Simulation summary

When ordered Hf0.2Ti0.8Te2 [#164] is calculated with optPBE-vdW, the density of states within about 0.4 eV of the Fermi level is 0.516 states/eV per atom.
We ran LDA on a Ni dopant on an Au site (Ni_Au) (6-fold site) in YAu5 [#216] (20% Ni substitution) and found that its density of states within about 0.4 eV of the Fermi level is 0.499 states/eV per atom.